{"compound": "NiSi2", "space_group": "Fm-3m", "system": "Si interstitial, one host Ni atom pushed out of its lattice position", "method": "RPBE + dilute-defect thermodynamics", "remark": "not checked against measurements; the real crystal may never be dilute in its defects", "E_f,eff (low T, stoichiometric composition) [eV]": 3.29}
{"compound": "gaseous V(OH)4", "system": "name: tetrahydroxovanadium", "method": "binary-encounter-Bethe (BEB) theory on Hartree-Fock orbitals with an ωB97M-V threshold", "remark": "not checked against measurements; its ionization threshold is unsure; Hartree-Fock's electronic state may differ from DFT's", "Maxwellian-averaged ionization rate coefficient at an electron temperature of 2 eV [m³/s]": 1.2e-16, "Maxwellian-averaged ionization rate coefficient at an electron temperature of 3 eV [m³/s]": 1e-15, "Maxwellian-averaged ionization rate coefficient at an electron temperature of 5 eV [m³/s]": 8.1e-15, "Maxwellian-averaged ionization rate coefficient at an electron temperature of 10 eV [m³/s]": 5.1e-14}
{"compound": "tetragonal (P42/nmc) Hf0.5Zr0.5O2 with Ce on 12.5% of the cation sites", "system": "clamped to the polar phase's (001) plane at -2% biaxial strain, in its own lowest orientation, one quasi-random Hf14Zr14Ce4O64 cell", "method": "r²SCAN", "remark": "the same calculation in r2SCAN+rVV10 missed its lab check; the tetragonal cell is distorted, and is tetragonal only on average", "mean static relative permittivity at constant strain": 33.2, "out-of-plane static permittivity at constant strain, with the four-fold axis perpendicular to the film": 20.7, "lowest principal static κ at fixed strain": 20.7, "intermediate principal clamped static permittivity ε^S": 34.0, "highest principal static relative permittivity at constant strain": 45.0}
{"compound": "clean NiAl(110)", "system": "reaction HfCl4 → HfCl3* + Cl* at a full inhibitor layer of aniline (bound by aniline → C6H6N* + ½ H2; 4.3 per nm²), slab cell with a surface area of 0.92 nm²", "method": "r2SCAN+rVV10", "remark": "not checked against measurements; the inhibitors move aside, over an unknown barrier", "reaction energy with the products still adsorbed, referenced to the separated reactants [eV]": 0.39}
{"compound": "4H-SiC", "space_group": "P6_3mc", "system": "carbon divacancy, 4H polytype, charge +2, on the C site with 4 Si at 1.89 Å and the C site with 4 Si at 1.88 to 1.90 Å, atom: Si with 2 C at 1.94 Å and 1 Si at 2.40 Å, 1.4 Å from the defect", "method": "r2SCAN ΔSCF", "remark": "such values missed their lab check; the frozen core may make Si's shifts 10 to 20% too large", "Si 2p binding energy shift with respect to the corresponding site in the pristine bulk [eV]": 0.25, "Si 2p core-level shift with respect to the site-averaged pristine bulk value [eV]": 0.27, "Si 2p BE shift due to initial-state effects, relative to the same lattice site in the pristine bulk [eV]": 0.92, "screening contribution to the Si 2p binding-energy shift with respect to the corresponding site in the pristine crystal [eV]": -0.67}
{"compound": "wurtzite BeO", "space_group": "P6_3mc", "system": "Ru on the Be site", "method": "HSE", "r_min(Ru–O), charge state q = 0 [Å]": 2.00, "Ru displacement from the ideal lattice site, charge state 0 [Å]": 0.28, "r_min(Ru–O), charge state q = -1 [Å]": 2.06, "Ru displacement from the ideal lattice site, charge state -1 [Å]": 0.04, "r_min(Ru–O), charge state q = -2 [Å]": 1.98, "Ru displacement from the ideal lattice site, charge state -2 [Å]": 0.37}
{"compound": "TaSi2", "space_group": "P6_222", "system": "F at an interstitial site, energetically preferred site, F with 1 Si and 2 Ta neighbors", "method": "r²SCAN", "remark": "rough, from a coarse k-mesh", "relaxation volume [Å3]": 13.0}
{"compound": "surface reaction Al(CH3)2* + ScCl3* ⟶ Al(CH3)2Cl* + ScCl2* on the Al/Sc-terminated Al3Sc(111) slab", "method": "rev-vdW-DF2", "remark": "this method puts whole depositions too far uphill", "reaction energy relative to isolated adsorbed species, without coadsorbate interactions [eV]": 0.81}
{"compound": "reaction HiPr-amd* → iPr-amd* + H* on Ni/Si-terminated NiSi(111)", "system": "HiPr-amd: N,N'-diisopropylacetamidine, iPr-amd: N,N'-diisopropylacetamidinate", "method": "optB88-vdW//rev-vdW-DF2", "remark": "not checked against measurements", "reaction energy relative to isolated adsorbed species, without coadsorbate interactions [eV]": -0.44}
{"compound": "nitrogen on the oxygen site with added hydrogen near the interface of a-HfO2 on a-In3GaZn2O8", "system": "6.4 angstroms inside the In3GaZn2O8 (amorphous) from interface 1", "method": "HSE", "remark": "one site in one model; includes a wider rearrangement of the stack; the passivant doesn't stay bonded at the defect; not checked against measurements", "binding energy Eb referenced to an isolated H atom, positive for a bound state, with the defect charge unchanged at +3 [eV]": 3.99, "binding energy Eb referenced to an isolated H atom, positive for a bound state, with the defect charge unchanged at +1 [eV]": 3.68, "energy released on binding a free H atom, with the Fermi level at the valence-band maximum of amorphous In3GaZn2O8 [eV]": 5.44, "E_bind of H (isolated-atom reference, positive = stable against loss of the atom), EF at mid-gap of amorphous In3GaZn2O8 [eV]": 4.31}
{"compound": "SrTiO3 with the perovskite structure", "system": "(110) film clamped to the lattice of SrRuO3, space group Cc, pseudocubic axes a ≤ b", "method": "DFT-LDA", "remark": "the same calculation in PBEsol on the r2SCAN+rVV10 structure missed its lab check", "high-frequency dielectric constant along a": 6.31, "optical dielectric constant along the b axis": 6.31, "optical-frequency dielectric constant for E ∥ c": 6.34}
{"compound": "aqueous-phase H3PO4 attack cleaving the B–O linkage of a BF2-OSi(OH)3 cluster representing borosilicate glass", "system": "extra explicit waters: 3, etchant: 1 M, mechanism: associative", "method": "LC-ωPBE-D3(BJ)/SMD//B3LYP-D4", "remark": "this method missed its lab check; rough, as its top isn't a saddle", "ΔG‡ at 25 °C (maximum rise in G from the reactants or any prior minimum) [kJ mol⁻¹]": 80.1, "log10 of the per-bond transition state theory rate in s⁻¹ at 25 °C in 1 M etchant": -1.2}
{"compound": "transition state of the gas-phase protolysis MoH2Cp2 + CH3OH → MoH2(CH3O)Cp + CpH", "system": "reaction path with 2S+1 = 1", "method": "ωB97X-D3(BJ)", "breaking Mo–C bond length [Å]": 2.17, "Mayer bond order of the scissile molybdenum–carbon bond": 1.93, "breaking H–O bond length [Å]": 1.27, "Mayer bond order of the scissile hydrogen–oxygen bond": 0.36, "d(Mo–O) of the forming bond [Å]": 2.10, "Mayer bond order (MBO) of the Mo–O bond being formed": 0.50}
{"compound": "isolated Pd adatom on Mo(110)", "method": "transition-state theory on RPBE with r2SCAN+rVV10's prefactor", "remark": "the same calculation in r2SCAN+rVV10 missed its lab check on barriers", "jump rate per path along the easiest diffusion direction at 25 °C [s⁻¹]": 350000, "jump rate per path along the easiest diffusion direction at 100 °C [s⁻¹]": 7.5e+06, "jump rate per path along the easiest diffusion direction at 250 °C [s⁻¹]": 2.4e+08, "jump rate per path along the easiest diffusion direction at 400 °C [s⁻¹]": 1.7e+09}
{"compound": "ZrO2 in the tetragonal P42/nmc structure with Sr replacing 3.12% of the cations, charge-balanced by vacancies on 1.56% of the O sites", "system": "Zr31SrO63 SQS supercell, one configuration, matched to the polar phase's (001) plane at +1% biaxial strain, own lowest-energy orientation", "method": "DFT-LDA", "remark": "not checked against measurements; the tetragonal cell is distorted, and is tetragonal only on average", "mean high-frequency relative permittivity": 5.41}
{"compound": "amorphous InGaZnO4 with 6.9 OH per nm²", "system": "surface Zn atom (bonded to 4 O; 1.1 Å below the adsorbate-free surface's top heavy atom) beside intact adsorbed WF6, coverage 0.86 per nm²", "method": "PBEsol ΔSCF on r2SCAN+rVV10 geometries", "remark": "its lab check passed, but had no case like this; one small patch, and a learned potential made the glass; the surface is metastable, as it has a lower form; a bond of the surface opens", "ΔEB(Zn 2p3/2) relative to the substrate line [eV]": 1.01}
{"compound": "clean monoclinic HfO2(-111) surface", "system": "surface Hf atom (bonded to 7 O; 1.4 Å below the surface's top heavy atom; one of 3 alike)", "method": "r2SCAN+rVV10", "shortest Hf-O bond distance [Å]": 1.97, "longest Hf–O bond length [Å]": 2.34}
{"compound": "aqueous cleavage of the Si-Cl bond of Si(SiH3)3-Cl (a cluster model of silicon after a halogen's etch) by HO2⁻ (keeping its O-O bond)", "system": "extra explicit waters: 3, etchant: 1 M, mechanism: associative", "method": "ωB97M-V/SMD//B3LYP-D4", "remark": "this method missed its lab check; the change with temperature is unreliable; rough, as its top isn't a saddle", "ΔG‡ at 80 °C (maximum rise in G from the reactants or any prior minimum) [kJ mol⁻¹]": 48.7, "log10 of the per-bond transition state theory rate in s⁻¹ at 80 °C in 1 M etchant": 5.7}
{"compound": "AgMo6S8", "space_group": "R-3", "system": "r2SCAN structure", "method": "r²SCAN", "areal ballistic conductance for transport normal to the (0001) plane [×10¹⁵ S/m²]": 0.249, "areal ballistic conductance for transport normal to the (10-10) plane [×10¹⁵ S/m²]": 0.209, "areal ballistic conductance for transport normal to the (11-20) plane [×10¹⁵ S/m²]": 0.209, "areal ballistic conductance for transport normal to the (10-11) plane [×10¹⁵ S/m²]": 0.217}
{"compound": "amorphous indium gallium zinc oxide with an atomic ratio of In:Ga:Zn = 1:1:2", "system": "Zn atom (neighbours O at 2.01, 2.06, 2.06, 2.13 and 2.18 Å; nearest metal Ga at 2.99 Å), quenched structure 3, no defects", "method": "HSE06 ΔSCF on r2SCAN geometries", "remark": "not checked against measurements; a learned potential made the glass", "Zn 2p binding energy relative to the average for zinc in the defect-free film [eV]": 0.18}
{"compound": "clean ruthenium (0001) surface", "system": "(1,3-cyclohexadiene)(p-cymene)ruthenium adsorbed on a full inhibitor layer of bis(dimethylamino)dimethylsilane (bound by SiMe2(NMe2)2 → SiC6H17N2* + ½ H2; 1.9 per nm²), less one molecule per cell,, surface cell area 1.57 nm², p = 10 Pa", "method": "transition-state theory on r2SCAN+rVV10", "remark": "not checked against measurements; it binds more strongly between the inhibitors; rates may be too high at low temperature; with estimated vibrations", "log10 of the equilibrium fractional coverage of the molecular (non-dissociated) precursor state at 250 °C, ignoring its reactions": -2.1}
{"compound": "dipolar dissociation (DD) channel e⁻ + TiFCl2 → Cl⁻ + [TiFCl]⁺ + e⁻ (gas phase)", "method": "r2SCAN-D4//ωB97X-D3(BJ)", "remark": "not checked against measurements; an electronic state is unsure", "minimum energy thermochemically required for the reaction at 0 K [eV]": 9.15}
{"compound": "V-substituted 2H-MoSe2 (P63/mmc, 12.5% of the Mo sublattice, 2.0×10²¹ dopants/cm³)", "system": "ordered uncharged dopants in a bulk layered crystal, r2SCAN+rVV10-optimized lattice of the undoped material, spin-orbit effects ignored", "method": "LAK on r2SCAN+rVV10 geometries", "remark": "not checked against measurements", "mean energy of the minority-spin V d level in the conduction band (above the valence band edge) [eV]": 1.88, "bottom of the minority-spin V d level in the conduction band (above the valence band edge) [eV]": 1.27, "top of the minority-spin V d level in the conduction band (above the valence band edge) [eV]": 2.36, "fractional occupation of the conduction-band V d level in the minority spin channel [%]": 0.0, "share on V of the minority-spin V d level in the conduction band [%]": 36}
{"compound": "α-quartz SiO2", "space_group": "P3_221", "system": "pair made of an O vacancy and Ge on the Si site, charge -1, spin 1/2, about C1 symmetry, nucleus: Si with 4 O at 1.57 to 1.63 Å, 3.27 Å from the atom with the most spin", "method": "PBEsol on HSE06 geometries", "remark": "a lower, rearranged state exists", "integrated spin magnetization in the atom's Voronoi volume [electrons]": 0.012}